With hybrid DFT (HSE06), we obtain for Sc3Ga2InN6 in Amm2 (under biaxial strain of +2% in the (001) plane) a theoretical minimum direct band gap of 1.302 eV.

Calculations on SnMo5 in Cmmm (keeping the Ta5Sn lattice) with DFT (PBEsol) yield a density of states within about 0.2 eV of the Fermi energy of 1.077 states/eV per atom.

With SevenNet-l3i5 (machine-learned potential), we obtain for In4SiC4 in P6_3mc a bulk elastic modulus of 118 GPa.

With DFT (PBEsol), we obtain for Pt7Co in Fm-3m (remark: doubtful) a density of states within about 0.2 eV of the Fermi energy of 1.450 states/eV per atom.

With PET-OMAD-S (machine-learned potential), we obtain for TaAlPb2O6 in P4/mmm (P4/mmm chemical order, 67% hetero-pairs) an average volume per atom of 12.1 Å3/atom.

Calculations on FeTiAs in P-62m with PET-OMat-S (machine-learned potential) yield an average volume per atom of 13.6 Å3/atom.

With r²SCAN+D3(BJ), we obtain for SnAg2Cl6 in R-3 (under biaxial strain of -1% in the (0001) plane) (remark: doubtful) a direction-averaged hole mass m_h (harmonic mean) of 2.123 mₑ.

Calculations on Fe4Co3 in I4/mmm (at 12 GPa) with DFT (PBEsol) yield a volumetric change of -4.852 %.

With DFT (LDA), we obtain for VMn3Ag3Se8 in R-3m a net magnetic moment μ of 0.82 Bohr magnetons per atom.

With hybrid DFT (HSE06), we obtain for Pb3SnSeTe2S in Pmm2 (-0.8% biaxial strain in the (001) plane) (remark: doubtful: the cell may not be fully relaxed) an average volume per atom of 30.4 Å3/atom.

Calculations on Sr3GeS in Pm-3m with BEEF-vdW yield a bulk elastic modulus of 29 GPa.

Calculations on Al6Cu3Ru in P3m1 with DFT (PBEsol) yield an average volume per atom of 14.8 Å3/atom.